[GFN1-xTB (tight binding)] tetragonal ordered AlP0.5As0.5 (space group I-42d): compression modulus = 69 GPa
[DFT-LDA] trigonal TaTiMo4 (space group P-3m1): theoretical band gap = 0.00 eV
[WC] orthorhombic ordered AlP0.75Sb0.25 (space group Amm2), -3.6% [100] uniaxial strain: theoretical band gap = 0.00 eV
[r2SCAN+D3(BJ)] rhombohedral H6O2ICl (space group R3m), -2% equibiaxial strain in (0001): lowest zone-centre optic mode frequency (negative when imaginary) = 68.85 cm^-1